First-principles data

The reaction 1/2 O2(g) → O(surface) on Cl-passivated Ge(111), one Cl per top Ge, with 0.8 nm⁻² O added by adsorption (1.25 nm^2 surface supercell) was studied in HSE06//r2SCAN+rVV10 (remark: r2SCAN+rVV10 missed its lab check on metals; a rebuilt layer, which a real surface needn't reach), where its coverage-averaged reaction energy, 0 → this coverage equals -1.31 eV.
Within RPBE//r2SCAN+rVV10, the reaction HCl(g) → Cl(surface) + 1/2 H2(g) on initially clean Si(111)-(2×2) adatom–rest-atom surface after adsorption of 10.4 Cl atoms per nm² (1.53 nm^2 surface supercell) (remark: r2SCAN+rVV10 missed its lab check on metals; a rebuilt layer, which a real surface needn't reach) is found to have a coverage-averaged reaction energy, 0 → this coverage of -1.09 eV.
The reaction N(g) → N(surface) on initially bare Rh(100), after adsorbing 10.5 N per nm² (1.15 nm² cell) was studied in rev-vdW-DF2//r2SCAN+rVV10 (remark: r2SCAN+rVV10 missed its lab check; a rebuilt layer, which a real surface needn't reach; r2SCAN+rVV10's magnetism here may be an artefact), where its coverage-averaged reaction energy, 0 → this coverage equals -5.23 eV.
Within HSE06//r2SCAN+rVV10, the reaction OH(surface) + 1/2 Br2(g) → Br(surface) + 1/2 O2(g) + 1/2 H2(g) on hydroxylated α-Al2O3(0001) with 15.3 bridging OH/nm², after substitution of 10.2 OH/nm² by Br (1.37 nm^2 surface supercell) (remark: not checked against measurements; a rebuilt layer, which a real surface needn't reach) is found to have a coverage-averaged reaction energy, 0 → this coverage of 2.43 eV.
Within rev-vdW-DF2//r2SCAN+rVV10, the reaction NH2(surface) + HF(g) → F(surface) + NH3(g) on partially F-exchanged GaN(10-10) (1.0 NH2 per nm² replaced by F), originally with one NH2 on each top Ga and one H on each top N (0.99 nm^2 surface supercell) (remark: not checked against measurements) is found to have a coverage-averaged reaction energy, 0 → this coverage of -0.91 eV.
The reaction OH(surface) + 1/2 Cl2(g) → Cl(surface) + 1/2 O2(g) + 1/2 H2(g) on α-quartz SiO2(10-10) with 7.6 vicinal silanols per nm², after replacing 0.8 OH per nm² by Cl (1.31 nm² cell) was studied in rev-vdW-DF2//r2SCAN+rVV10 (remark: not checked against measurements), where its coverage-averaged reaction energy, 0 → this coverage equals 2.06 eV.
The reaction HF(g) → F(surface) + 1/2 H2(g) on hexagonal 4H-SiC(11-20), initially bare, with F adsorbed at 18.6 per nm² (1.07 nm^2 surface supercell) was studied in HSE06//r2SCAN+rVV10 (remark: r2SCAN+rVV10 missed its lab check on metals; a rebuilt layer, which a real surface needn't reach), where its coverage-averaged reaction energy, 0 → this coverage equals -1.18 eV.